Simulation summary

formula	symmetry	case	theory	remark	result
hexagonal CuS	-	r²SCAN geometry	r2SCAN + Boltzmann transport with a constant mean free path	this method missed its lab check; so anisotropic that a polycrystal's value can lie far from the mean	apparent carrier density from the size of the mean Hall coefficient at 295 K 1.30 ×10²² cm⁻³; Hall mobility at 295 K per nm of mean free path 2.18 cm²/(V s)
3C-SiC	-	Cr hopping between interstitial positions, path: the lowest for long-range travel, charge +1	r2SCAN meta-GGA	not checked against measurements	lowest principal value of the saddle's elastic dipole less the ground state's orientation average (positive if it expands the crystal) -6.4 eV; middle principal value of the saddle's elastic dipole less the ground state's orientation average (positive if it expands the crystal) 11.6 eV; highest principal value of the saddle's elastic dipole less the ground state's orientation average (positive if it expands the crystal) 11.6 eV
Al2O3	R-3c, No. 167	corundum crystal structure, triaxial tension with σ_1 = σ_2 = σ_3	r2SCAN meta-GGA	-	stiffness of the softest long-wavelength acoustic wave (at 6% mean linear strain) 47.7 GPa; stiffness of the softest long-wavelength acoustic wave (at 8% mean linear strain) 20.2 GPa
chlorinated (110) surface of rutile TiO2 bearing 2.6 Cl/nm² at terminal sites and 2.6 Cl/nm² at bridging sites	-	etch step *TiCl + *O + HF(g) + HF(g) → *TiCl-F + *O-H + HF(g) (HF splitting its H-F bond over TiCl and O, with a second HF as the proton's relay), 1.15 nm² surface cell	ωB97M-V//r2SCAN+rVV10	not checked against measurements; includes the strain of a crowded layer; other bonds change too; sensitive to the slab's thickness; the product isn't quite the equation's	reaction energy (from the separated reactants to the separated products) -1.23 eV; reaction energy (from the separated reactants to the adsorbed products, before desorption) -1.79 eV; desorption energy of the gaseous product 0.56 eV
a-InGaZnO4 at a low density of 5.24 g/cm³	-	In atom (bonded to 6 O at 2.09 to 2.24 Å), sample 6, generated by quenching, no defect introduced	LAK on r2SCAN geometries	such values missed their lab check, which had only other elements; a learned potential made the glass	quadrupole coupling C_Q of ¹¹⁵In 143 MHz
Σ5 (210) symmetric tilt grain boundary about the [001] axis in L12 Al3Sc, with Al substituting for Sc	-	0.89 at/nm² of solute	RPBE	not checked against measurements	segregation energy from the same sort of site in bulk Al3Sc (negative if bound) (most stable site) -0.34 eV
clean silicon (100) surface with p(2×2) ordering of buckled dimers	-	BCl3 adsorbed, lateral cell area 1.18 nm², under 10 Pa of gas	transition-state theory on optB88-vdW//r2SCAN+rVV10	not checked against measurements	log10 of the equilibrium fractional coverage by the intact molecule, ignoring reactions (250 °C) -2.3
isolated neutral Nb–Tl atom pair	-	lowest-lying state found, central collision (b = 0), energy in the centre-of-mass frame	scalar-relativistic PBE0	not checked against measurements; lacks spin-orbit coupling, which matters here	distance of closest approach (at 1 eV) 2.173 Å; distance of closest approach (at 3 eV) 2.051 Å; distance of closest approach (at 10 eV) 1.821 Å; distance of closest approach (at 30 eV) 1.552 Å; distance of closest approach (at 100 eV) 1.246 Å
amorphous In-Ga-Zn oxide (In:Ga:Zn = 4:1:1)	-	In atom (neighbours O at 2.00, 2.06, 2.14, 2.16 and 2.40 Å; nearest metal In at 3.04 Å; 2.34 Å from the defect) at an O vacancy (charge +2; the missing O was bonded to 1 In, 1 Ga and 2 Zn; nearest metals In at 2.3 Å, Zn at 2.4 Å, Zn at 2.5 Å, Ga at 3.1 Å and Zn at 3.2 Å)	LAK ΔSCF on r2SCAN geometries	not checked against measurements; a learned potential made the glass; includes a lasting rearrangement of the glass; without the cell's charged background, about 0.2 eV higher per unit of positive charge	core-level In 3d binding-energy shift (relative to its element's mean in the defect-free film) 0.18 eV
Y2BiO2	I4/mmm, No. 139	r²SCAN geometry	DFT (PBEsol)	-	ballistic conductance per area (across the (001) plane) 0.0152 ×10¹⁵ S/m²; ballistic conductance per area (across the (100) plane) 0.313 ×10¹⁵ S/m²; ballistic conductance per area (across the (110) plane) 0.392 ×10¹⁵ S/m²; ballistic conductance per area (across the (101) plane) 0.301 ×10¹⁵ S/m²; ballistic conductance per area (across the (111) plane) 0.385 ×10¹⁵ S/m²
the reaction Ru(acac)2(CO)2* + O* → Ru(acac)(CO)2* + CH3C(O)2CHC(CH3)O* on Ru(10-15)	-	acac: acetylacetonate	RPBE//rev-vdW-DF2	a much lower path may exist; DFT didn't follow the whole path	activation barrier from the separately adsorbed reactants 1.76 eV
unsupported c-HfO2(111) film (P-43m, 5 cation layers)	-	at -4.5% biaxial strain, bare, held to its symmetry	r2SCAN on r2SCAN+rVV10 geometries	not checked against measurements	energy of the equally strained crystal that it was cut from relative to the bulk monoclinic (P21/c) phase without strain 285.0 meV per cation